First-principles data

Compound  System  Method  d(Si–I) of the new bond in the product [angstrom]
Si(111), with one H on each top Si atom  etch step (*Si)3Si• + CF3I(g) → (*Si)3SiI + CF3(g) (the dangling bond taking I from CF3I), 1.15 nm² cell  r2SCAN+rVV10  2.48